We ran r²SCAN on monoclinic EuPbF₇ (P2₁) and found that its ΔE_f is -2.93 eV atom⁻¹.
When triclinic Bi₂Ga₂Au₅ (P1̄) is calculated with r²SCAN, the ΔE_f is -0.03 eV atom⁻¹.
We ran r2SCAN+rVV10 on monoclinic Bi₃Au (P2₁/m) and found that its ΔE_f is 0.07 eV atom⁻¹.
When Bi2MoO6 (Pbca) is calculated with r²SCAN, the ΔE_f is -1.69 eV atom⁻¹.
When SrMg3TiN4 (I41/a) is calculated with r²SCAN, the ΔE_f is -1.27 eV atom⁻¹.
When BiMnO4 (I41md) is calculated with r2SCAN+U, the ΔE_f is -1.41 eV atom⁻¹.
We ran r²SCAN on orthorhombic Rh₂Y₃Si₂ (Pbcm) and found that its ΔE_f is -1.01 eV atom⁻¹.
When monoclinic Bi₄O₅Br₂ (P2₁) is calculated with r²SCAN, the ΔE_f is -1.30 eV atom⁻¹.
We ran r²SCAN on trigonal Ga₂CuNi₃Zr₂ (P3m1) and found that its ΔE_f is -0.55 eV atom⁻¹.
We ran r²SCAN on cubic Al₁₂Ti₁₇ (I4̄3m) and found that its ΔE_f is -0.37 eV atom⁻¹.
We ran r²SCAN on rhombohedral GaRu₄Mn₂Ge (R3̄m) and found that its ΔE_f is -0.36 eV atom⁻¹.
When tetragonal Rh₂YSb₂ (P4/nmm) is calculated with r²SCAN, the ΔE_f is -0.80 eV atom⁻¹.
When In2TeCl (Pmmn) is calculated with r2SCAN+rVV10, the ΔE_f is -0.63 eV atom⁻¹.
When trigonal Cu₂LiSe₂ (P3̄m1) is calculated with r²SCAN, the ΔE_f is -0.55 eV atom⁻¹.
We ran r²SCAN on tetragonal Ga₂ZnCuSr (I4̄m2) and found that its ΔE_f is -0.36 eV atom⁻¹.
We ran r2SCAN+U+rVV10 on Cs3RbCr2Br9 (P-3m1) and found that its ΔE_f is -1.54 eV atom⁻¹.